Calculated properties

DFT (r2SCAN) gives W7LaCa7SbO32 (P-4) a volume of 13.1 Å³ per atom.